Calculated properties

r2SCAN run on NpNi4Hg [F-43m], element: H finished: average binding energy of inserted H = -0.01 eV